According to r2SCANh, SrNa2Ge [Fm-3m, no. 225] has a computed band gap of 0.45 eV.

At the r2SCAN meta-GGA level, RuMn3Si4 [R3, no. 146] shows a computed band gap of 0.00 eV.

At the r2SCAN meta-GGA level, BiPtAc [F-43m, no. 216] shows a computed band gap of 0.00 eV.

According to HSE06 hybrid DFT, caesium telluride [I-42d, no. 122] has a computed band gap of 2.12 eV. In experiments on Cs2Te (Pnma), the band gap is 3.3 eV.

At the HSE06 hybrid DFT level, Y2SrS2F4 [I4/mmm, no. 139] shows a computed band gap of 2.74 eV.

At the r2SCAN+rVV10 level, B2PS [P-3m1, no. 164] shows a computed band gap of 1.06 eV.

At the r2SCAN meta-GGA level, Mn2HfB4 [Immm, no. 71] shows a computed band gap of 0.00 eV.

At the r2SCAN+rVV10 level, Bi [I41/amd] shows a computed band gap of 0.00 eV. As measured, Bi (phase not stated) has a band gap of 0.8 eV (monolayer, planar honeycomb bonded to SiC(0001), topologically nontrivial gap).

At the r2SCAN meta-GGA level, Co2MnO5(OH) [Cm] shows a computed band gap of 0.00 eV.

At the HSE06 hybrid DFT level, BeMg3O4 [Cmc2_1, no. 36] shows a computed band gap of 6.02 eV.

At the HSE06 hybrid DFT level, Zn3AsON3 [Cm, no. 8] shows a computed band gap of 2.44 eV.

At the r2SCAN+U level, MoLuO4 [C2/c, no. 15] shows a computed band gap of 1.20 eV.

According to r2SCAN+U+rVV10, BiCo2GaO5 [P21/c] has a computed band gap of 2.67 eV.

At the HSE06 hybrid DFT level, Sr2BC5 [C2, no. 5] shows a computed band gap of 0.00 eV.

According to r2SCAN meta-GGA, Fe3GdSi2 [P6/mmm, no. 191] has a computed band gap of 0.00 eV.

At the HSE06+D3 level, CoMoF7 [Imma] shows a computed band gap of 2.42 eV.

At the GW (G0W0 from HSE06) level, CdSnBr6 [R-3] shows a computed band gap of 2.83 eV.

At the r2SCAN meta-GGA level, Pd3Co2Ge3 [P6_3/mcm, no. 193] shows a computed band gap of 0.00 eV.

According to HSE06 hybrid DFT, Hg2CdO2 [R-3m] has a computed band gap of 1.38 eV.

According to r2SCAN+U, TiCuO2 [P-1, no. 2] has a computed band gap of 0.00 eV.

At the HSE06 hybrid DFT level, AlF3 [Pm-3m] shows a computed band gap of 10.12 eV. In the lab, AlF3 (R-3c) shows a band gap of 11.0 eV (approximate value).

At the HSE06 hybrid DFT level, InTlO3 [R-3, no. 148] shows a computed band gap of 1.23 eV.

According to r2SCAN meta-GGA, Sr2N2S [P4_2/mmc, no. 131] has a computed band gap of 1.09 eV.

At the r2SCAN meta-GGA level, NiNb3 [Pm-3n, no. 223] shows a computed band gap of 0.00 eV.

At the r2SCAN+rVV10 level, PbSr3Se4 [Cmcm, no. 63] shows a computed band gap of 1.12 eV.

According to HSE06 hybrid DFT, orthorhombic BaSi2 [Pnma] has a computed band gap of 1.22 eV. In the lab, BaSi2 (Pnma) shows a band gap of 1.3 eV.

At the r2SCAN+rVV10 level, Al3SbO6 [P-3, no. 147] shows a computed band gap of 3.28 eV.

At the r2SCAN+U level, SrZnNiO3 [Pmmn] shows a computed band gap of 2.37 eV.

According to G0W0 with spin-orbit coupling, Sn2Be2As3P [C2, no. 5] has a computed band gap of 1.42 eV.

At the r2SCAN+rVV10 level, NbRhF8 [P222_1, no. 17] shows a computed band gap of 1.33 eV.

According to r2SCAN+rVV10, Cu4AuPO4 [I4/m] has a computed band gap of 0.00 eV.

According to HSE06 hybrid DFT, Be8MgP6 [P2/c, no. 13] has a computed band gap of 1.69 eV.